We ran DFT (r2SCAN) on the 197Au Mössbauer spectrum of tetragonal Zr₅Co₂Au [I4/mcm] and found that its quadrupole splitting (Au) is 0.45 mm/s, its field gradient Vzz (Au) is 4.20 ×10²¹ V/m² and its field gradient's asymmetry (Au) is 0.00. When tetragonal Ba₂Cu₃AuSb₄ [P-4m2] is calculated with DFT (r2SCAN), the field gradient Vzz (Au) is -2.31 ×10²¹ V/m² and the field gradient's asymmetry (Au) is 0.00. When KHgSb [P63/mmc] is calculated with r²SCAN+rVV10, the quadrupole coupling size (Hg) is 417 MHz and the highest NQR line (Hg) is 208 MHz. We ran DFT (r2SCAN) on the 197Au Mössbauer spectrum of monoclinic Ca₄RhAu [C2/c] and found that its quadrupole splitting (Au) is 1.12 mm/s, its field gradient Vzz (Au) is 10.4 ×10²¹ V/m² and its field gradient's asymmetry (Au) is 0.35. When Mn substituting for Zn (Mn_Zn) in rhombohedral ZnAlAsS [R3m] (growth conditions giving the lowest defect formation energy) is calculated with r²SCAN with HSE06 band edges, the formation energy with Fermi level in mid gap is 0.14 eV. We ran DFT (r2SCAN) on Sr2CeIrO6 [P21/c] and found that its Curie temperature is 59 K, its mean field temperature is 80 K, its Curie Weiss temperature is 80 K, its spin wave stiffness is 190 meV Å² and its exchange stiffness is 0.54 pJ/m. When Heusler Rh₂HfAl is calculated with DFT (r2SCAN) (remark: elastically unstable), the elastic constant (C11) is 175 GPa, the elastic constant (C12) is 215 GPa and the elastic constant (C44) is 88.1 GPa. When CaO(110) (rock salt type) covered by Bi(0001) is calculated with r²SCAN+rVV10 (remark: this method failed a lab check: a work of adhesion's change between two substrates), the contact angle is 33 degrees. We ran DFT (r2SCAN) on Ti2PtAuAl2 [P-6m2] and found that its Curie temperature is 65 K, its mean field temperature is 221 K, its Curie Weiss temperature is 221 K, its spin wave stiffness is 115 meV Å² and its exchange stiffness is 0.84 pJ/m. When Pnma MgB4(101) on R3m GeTe(11-20) is calculated with r²SCAN+rVV10 with HSE06 band edges (remark: this method missed its lab check), the valence offset (film less substrate) is 0.26 eV. When tetragonal La₂Rh₄AuSn₃ [P-4m2] is calculated with DFT (r2SCAN), the field gradient Vzz (Au) is 1.73 ×10²¹ V/m² and the field gradient's asymmetry (Au) is 0.00. When monoclinic CoNpI₆ [C2/m] is calculated with r²SCAN+U+rVV10, the energy above hull is 25 meV/atom. When Bi2CoO5 [C2/c] is calculated with DFT (r2SCAN), the Curie Weiss temperature is -134 K. We ran r²SCAN+rVV10 with HSE06 band edges on LiGaO₂(100) (β-NaFeO2 type) covered by CuPd(110) and found that its electron barrier is 2.19 eV. We ran r²SCAN+rVV10 on orthorhombic Pr₃RuCl₃ [Pnma] and found that its plasma frequency is 1.33 eV, its rms Fermi velocity is 2.44 ×10⁵ m/s, its resistivity times mean free path is 73.8 ×10⁻¹⁶ Ω m², its lowest plasma frequency is 0.58 eV, its highest plasma frequency is 2.14 eV and its resistivity times mean free path along best axis is 29.5 ×10⁻¹⁶ Ω m². When a neutral Hf vacancy in HfTiO4 [P1] (site 1a at 0 0 0, Hf-rich) is calculated with DFT (r2SCAN), the unrelaxed formation energy is 18.62 eV and the change of net moment is 2 μB. We ran r²SCAN+rVV10 on Ag2CdSiTeSe3 [Cm] and found that its rms displacement at 298 K (Si, a) is 0.113 Å, its rms displacement at 298 K (Si, b) is 0.112 Å, its rms displacement at 298 K (Si, c) is 0.117 Å, its rms displacement at 298 K (Te, a) is 0.128 Å, its rms displacement at 298 K (Te, b) is 0.210 Å and its rms displacement at 298 K (Te, c) is 0.151 Å. When orthorhombic ZrCr₂ [Cmcm] is calculated with DFT (r2SCAN), the Curie Weiss temperature is -2630 K. When monoclinic Cu₂MnSnTe₃S [Cm] is calculated with r²SCAN+rVV10, the rms displacement at 298 K (Sn, a) is 0.114 Å, the rms displacement at 298 K (Sn, b) is 0.110 Å, the rms displacement at 298 K (Sn, c) is 0.107 Å, the rms displacement at 298 K (Te, a) is 0.114 Å, the rms displacement at 298 K (Te, b) is 0.111 Å and the rms displacement at 298 K (Te, c) is 0.113 Å. When monolayer InSe on Ag(110) is calculated with r²SCAN+rVV10, the change of vacuum level on adding the sheet is 0.041 eV. When tetragonal Pd₃Pt₂ [I4/mmm] is calculated with r²SCAN + SOC, the orbital moments (spins along c, Pt) is 0.087 μB and the orbital moments (spins along a, Pt) is 0.135 μB. We ran r²SCAN + SOC on trigonal ZnO [P3m1] (remark: The undoped crystal's own electrons and holes change the coefficient by 10 μV/K or more up to 10¹⁸ per cm³ at 900 K, and the second set's often at heavier doping and lower temperature too. Those values hang on the gap, and on giving electrons and holes the same relaxation time. r2SCAN usually makes a gap too narrow. HSE06 gives these bands a gap of 2.44 eV) and found that its undoped conductivity over relaxation time (600 K) is 0.00010 ×10¹⁸ per Ω m s. We ran r²SCAN+rVV10 and r²SCAN on orthorhombic AgInTeSe [I2₁2₁2₁] and found that its hole polaron mass is 0.42 m_e. We ran DFT (r2SCAN) on orthorhombic Ca₂GeP₂ [Cmc2₁] and found that its ideal switching field upper bound is 28.7 MV/cm. We ran DFT (r2SCAN) on monoclinic Ba₃La₂(CO₃)₅F₂ [C2/m] (T = 300 K) and found that its four phonon percent of heat carrying phonons scattering is 12. When As substituting for Si (As_Si) in LSO (Lu₂SiO₅) (growth conditions giving the lowest defect formation energy) is calculated with r²SCAN with HSE06 band edges, the formation energy with Fermi level in mid gap is 0.62 eV. We ran DFT (r2SCAN) on hexagonal BaPdO₃ [P6₃cm] (T = 300 K) and found that its frequency below which heat is carried in 100 nm grains (50%) is 206 cm-1 and its frequency below which heat is carried in 100 nm grains (90%) is 339 cm-1. When the Ti self-interstitial (Tiᵢ) in tetragonal ordered Zr₀.₇₅Ti₀.₂₅O₂ [I-42m] (growth conditions giving the lowest defect formation energy) is calculated with r²SCAN with HSE06 band edges (remark: further charges may be stable), the formation energy with Fermi level at valence band top (charge +1) is -0.53 eV. When HfMnRuRh [F-43m] is calculated with r²SCAN + SOC, the magnetic anisotropy constant is -0.45 MJ/m³ and the magnetic anisotropy energy is -0.18 meV per magnetic atom. We ran DFT (r2SCAN) on monoclinic CaMgPtGa [C2/m] and found that its field gradient Vzz (Pt) is 11.8 ×10²¹ V/m² and its field gradient's asymmetry (Pt) is 0.20. When Cs3Tm2BiTe6 [C2/m] is calculated with hybrid DFT (HSE06) (remark: 4f levels left out), the computed band gap with spin-orbit coupling is 1.95 eV and the computed least direct gap with spin-orbit coupling is 2.02 eV. When the 197Au Mössbauer spectrum of tetragonal Mn₂CoAu [P4/mmm] is calculated with DFT (r2SCAN), the quadrupole splitting (Au) is -2.31 mm/s, the field gradient Vzz (Au) is -21.7 ×10²¹ V/m² and the field gradient's asymmetry (Au) is 0.00.